Q: What does PBEsol on HSE06 geometries give for the aluminum–boron complex (Al_B–B_N) in hexagonal BN (at the measured lattice, charge +1, spin 1/2, about Cs symmetry, nucleus: B with 2 N at 1.40 to 1.46 Å and 1 B at 1.60 Å, 1.6 Å from the atom with the most spin, mean of 2 alike)?
A: The isotropic hyperfine parameter a for ¹¹B is -14.2 MHz, the dipolar hyperfine coupling T of ¹¹B (A∥ = a_iso + 2T) is 2.00 MHz, the C_Q(¹¹B) is 3.65 MHz and the spin density integrated over the atom's Voronoi cell is 0.035 electrons.